Computed values

(101) face of alpha-cristobalite SiO2 carrying 4.9 hydroxyls per square nanometre as single silanols, O atom (in C2H6ClO3Si; bonded to O and C; accepting an H bond from O) of the adsorbed product of the step O-SiMe2Cl* + O3 → O-SiMeCl(OOOMe)* (earlier: SiMe2Cl2 binds at O-H and loses Cl as HCl), coverage 0.61 per nm² | r²SCAN on r²SCAN+rVV10 geometries (remark: the product may have lower forms; less sure, as electrons probably drifted into a level that the hole pulls down) | QTAIM charge of O in the presence of the core hole, including the hole's charge -0.32 e | adsorbate Bader electron gain in the core-hole state (overstates charge transfer) 0.08
HfO2(-111) (monoclinic, hydroxylated, 2.3 terminal OH nm⁻² + 2.3 bridging OH nm⁻²), O atom (bonded to C, and to Hf of the surface) of intact adsorbed COS, coverage 0.76 per nm² | r²SCAN on r²SCAN+rVV10 geometries (remark: at best metastable, as a reacted form is lower) | ground-state partial charge on O from Bader analysis -1.22 e | QTAIM charge of O in the presence of the core hole, including the hole's charge -0.71 e | adsorbate Bader electron gain in the core-hole state (overstates charge transfer) 0.31
hydroxylated wurtzite ZnO(10-10) (OH_t 3.0 nm⁻², OH_br 3.0 nm⁻², H2O 3.0 nm⁻²), surface O atom (bonded to H and Zn, and to In of the adsorbate; donating an H bond to O; level with the adsorbate-free surface's top heavy atom) beside the adsorbed product of the step O-H* + InMe3 → O-InMe2* + CH4, coverage 0.75 per nm² | r²SCAN on r²SCAN+rVV10 geometries (remark: the product may have lower forms) | ground-state partial charge on O from Bader analysis -1.32 e | QTAIM charge of O in the presence of the core hole, including the hole's charge -0.83 e
alpha-alumina, Hf–C complex (Hf_Al–C_Al), charge +2 | r2SCAN | average net Bader charge of 2 oxygen atoms at a distance of 4.3 Å from the defect centre -1.67 e
bare hexagonal La2O3(0001), surface O atom (bonded to 4 La; 0.9 Å below the adsorbate-free surface's top heavy atom) beside reacted SiCl4 (split into Cl3Si (on La and O) and Cl (on La)), coverage 0.83 per nm² | r²SCAN on r²SCAN+rVV10 geometries (remark: other products may be lower) | ground-state partial charge on O from Bader analysis -1.36 e
bare (-111) surface of monoclinic ZrO2, O atom (in C3H5O2; bonded to C, and to Zr of the surface; one of 2 alike) of reacted EtCOOH (split into C3H5O2 (on Zr) and H (on O)), coverage 0.75 per nm² | r²SCAN on r²SCAN+rVV10 geometries (remark: other products may be lower) | ground-state partial charge on O from Bader analysis -1.25 e | QTAIM charge of O in the presence of the core hole, including the hole's charge -0.73 e | adsorbate Bader electron gain in the core-hole state (overstates charge transfer) 0.21 | range of initial-state O 1s core-level shifts among like atoms (max − min) 0.20 eV